Calculations on TbEr(PO4)2 (I-4m2, tetragonal) with DFT-r2SCAN yield an energy spacing of the two uppermost valence bands of 0.05 eV.

With DFT-r2SCAN, we obtain for Cs2NaSbF6 (R-3m, rhombohedral) an energy spacing of the two uppermost valence bands of 0.00 eV.